{"compound": "CuTa₂O₆", "space_group": "P1̄", "method": "GGA-PBEsol", "remark": "doubtful", "total magnetic moment per atom [μ_B/atom]": 0.11}
{"compound": "ZnGa₂SiAs₄", "space_group": "I4̄2m", "method": "r²SCAN", "orientationally averaged effective hole mass (harmonic average) [m₀]": 0.185, "Voigt–Reuss–Hill shear modulus [GPa]": 48.18, "Young's modulus (Voigt–Reuss–Hill average) [GPa]": 118.9, "elastic stiffness c11 [GPa]": 120.0, "elastic stiffness c12 [GPa]": 50.67, "elastic stiffness c13 [GPa]": 52.87}